With r2SCAN+rVV10, we obtain for orthorhombic Sr₂ZnAl [Amm2] a volume of 32 Å³ per atom.
Calculations on Li2SrBr4 [Pnma] (temperature: 300) with Boltzmann equation in r2SCAN+rVV10 yield a mean ratio of phonon line width to phonon frequency at 300 K (DFT-BTE, r2SCAN) of 24.05 %.
With DFT-r2SCAN, we obtain for monoclinic Sr₂AuGe₃ [C2/m] a volume of 25 Å³ per atom.
Calculations on monoclinic Li₄Ni₃Ti₃Sb₂O₁₆ [Cm] with DFT-HSE06 yield a highest zone-centre vibrational wavenumber from HSE06, excluding the LO shift of 786 cm^-1, a HSE06 differential Raman cross section per unit volume of the most intense peak above 50 cm⁻¹ of 84.4 10⁻⁹ per cm and steradian, a HSE06 differential Raman cross section per unit volume summed over all non-LO lines above 50 cm⁻¹ of 801.5 10⁻⁹ per cm and steradian and a fraction of the total integrated Raman intensity in the strongest peak (HSE06) of 11 %.